Calculated properties

With r2SCAN, we obtain for ordered ZrSnS3.5Se0.5 [Cm, no. 8] a calculated width of the largest electronic gap close to E_F of 0.602 eV and a calculated HOMO-LUMO gap of 0.602 eV.
Calculations on phosphorus at the silicon position (site 2 of 3) in ordered Ge0.4Si0.6 [C2/m, no. 12] (sublattice concentration 1/18) with PBE yield a unit-cell edge length a of 13.04 Å, a unit-cell parameter b of 3.952 Å, a c-axis lattice parameter of 9.625 Å, an average distance from the dopant site to its 4 nearest neighbors of 2.386 Å and an atomic volume change ΔΩ/Ω_0 of -0.690 %.
Calculations on Cs4Tl3InI8 (cesium thallium indium iodide) [P-3m1, no. 164] with PBE yield a formation energy referenced to the P-3m1 phases of CsTlI2 and CsInI2 of 0.051 meV/atom, a polycrystalline shear modulus in the Voigt-Reuss-Hill approximation of 4.36 GPa, an E_Hill of 11.68 GPa, an elastic stiffness coefficient c11 of 15.11 GPa, an elastic stiffness coefficient c12 of 10.40 GPa and an elastic stiffness coefficient c13 of 9.47 GPa.
Calculations on Fe4Pt5Ni7 [Cmm2] with r2SCAN yield a density of states N(E) averaged over approximately E_F ± 0.4 eV of 0.591 states/eV per atom, a spin polarization near the Fermi level of -56.26 % and a largest local magnetic moment (spin contribution) of 3.379 μB.